Simulation summary

1. Cu in Fm-3m, Ni-B pair (Ni on Cu's site and interstitial B), 108-site supercell, 4.03 Å apart, sharing 1 host neighbour, B beside 6 Cu: RPBE on rescaled r²SCAN geometries (remark: not checked against measurements; the lone B has another site of nearly the same energy; may not be converged with the k-mesh) E_bind (> 0 attractive, < 0 repulsive) 0.000 eV
2. GaN, complex of H in an interstitial position and Ca replacing Ga, charge 0, atom: Ca with 4 N at 2.22 to 2.28 Å, part of the defect: PBEsol ΔSCF on r²SCAN geometries (remark: such values missed their lab check, which had only other elements) Ca 2p XPS chemical shift vs. Ca on the Ga site (q = -1) 1.04 eV